| formula | space group | case | functional | remark | result |
|---|---|---|---|---|---|
| Ca3TeO6 (tricalcium tellurate) | P2_1/c | - | HSE06 | - | calculated band gap 5.53 eV |
| Y3Mg2Cd | P-3m1 | - | r2SCAN | - | formation energy -0.21 eV/atom |
| LiSi2N3 | Cmc21 | - | r2SCAN | - | density 3.00 g/cm³; energy above competing phases -108 meV/atom; cohesive energy 5.54 eV/atom |
| BaRhZn3 | Imma | - | r²SCAN+rVV10 | - | density 6.60 g/cm³; energy above competing phases -23 meV/atom; cohesive energy 2.99 eV/atom; states at Fermi level 0.41 per eV per atom |
| LaScAl4 | R-3m | (0001) surface | r²SCAN+rVV10 | - | surface energy 1.28 J/m2 |
| Mg2RhCu3 | R-3m | (10-14) facet | r²SCAN+rVV10 | - | surface energy 1.69 J/m2 |
| Mo2MnB2 | P4/mbm | - | r2SCAN | - | energy of the cheapest swap of two unlike atoms 1.43 eV |
| NaBa2IO6 | Fm-3m | - | r2SCAN | - | formation energy -2.04 eV/atom |
| HfPtSi | Pnma | - | LDA | - | bulk modulus 219 GPa |
| Ba2LaAsO6 | Fm-3m | - | PBEsol, harmonic | - | lowest optical phonon at Γ (negative if imaginary) by PBEsol 33 cm⁻¹; highest phonon at Γ without the LO shift by PBEsol 725 cm⁻¹; lowest phonon among the waves that double the cell (negative if imaginary) by PBEsol 66 cm⁻¹; most imaginary phonon (negative, or 0 if there is none) by PBEsol 0 cm⁻¹; top of the phonon spectrum by PBEsol 725 cm⁻¹; mean phonon frequency by PBEsol 290 cm⁻¹ |
| Hf36O | P-3m1 | spin polarization neglected | r2SCAN | - | volume 21.8 Å³/atom |
| PbMg7Sb8F40 | P1 | - | r2SCAN | - | formation energy -2.95 eV/atom |
| Y2Ir2Al | Immm | (112) facet | LDA | - | surface energy 1.55 J/m2 |
| PbCu2CdSe3S | Cm | - | r2SCAN | - | formation energy -0.40 eV/atom |
| Y5Si4 | P4_12_12 | (201) facet | r2SCAN | - | surface energy 1.27 J/m2 |
| Zr3GeO | Cmcm | - | r2SCAN | - | formation energy -1.62 eV/atom |
| Y4HfIr5 | P4/mmm | - | r2SCAN | - | bulk modulus 151 GPa |
| NbAl3 | Pm-3m | (111) surface | r2SCAN | - | surface energy 0.86 J/m2 |
| hexagonal yttrium indate | P6_3cm | - | derived from HSE06, and from the study of self-trapping (r²SCAN, with the carrier's self-interaction removed), with any spin-orbit correction | - | calculated band gap, with any spin-orbit shift, less the depth of the self-trapped hole's level 2.28 eV |
| Li3Pb | Fm-3m | - | r²SCAN+rVV10 | - | calculated band gap 0.00 eV |
| Sr6Cu3N5 | P4_2mc | Co_i defect | r2SCAN | with one Cu atom pushed out of its site, may include the filling of a band, with the framework broken | binding energy of one added Co atom -1.73 eV |
| CaCu6O8 | Fm-3m | S_i defect | r2SCAN | for that concentration alone, with the framework broken | binding energy of one added S atom 0.48 eV |
| Ra4GeSiS8 | Pmc21 | - | r²SCAN+rVV10 | - | formation energy -1.78 eV/atom |
| Zr2Zn2Al | Cmmm | (111) facet | r2SCAN | - | surface energy 1.67 J/m2 |
| Zn16Hf7NbO32 | C2/m | - | r2SCAN | - | formation energy -2.44 eV/atom |
| LiAuS | Fddd | - | r²SCAN+rVV10 | - | energy of the cheapest swap of two unlike atoms 0.91 eV |
| Ca3Co2V3O12 | C2/c | - | r²SCAN+U | - | density 4.02 g/cm³; energy above competing phases -20 meV/atom |
| Y10Tl3Sb3 | P-62m | - | r²SCAN+rVV10 | - | density 6.88 g/cm³; energy above competing phases -23 meV/atom; cohesive energy 4.51 eV/atom; states at Fermi level 0.38 per eV per atom |
| La2Te | R-3m | (0001) surface | r²SCAN+rVV10 | - | surface energy 0.72 J/m2 |
| K2Sn(SeO4)2 | R-3m | - | r2SCAN | - | volume 15.0 Å³/atom |
| Ba3In2O5F2 | I4/mmm | - | r2SCAN | - | formation energy -2.79 eV/atom |
| GeSi2Se6 | Ibam | - | r²SCAN+rVV10 | - | volume 28.4 Å³/atom |